hybrid DFT (HSE06) predicts that the (0 0 1) face of Y3Cu2Zn4 (C2/m) (slab thickness = 15.1 Å) has a computed band gap of 0.0 eV.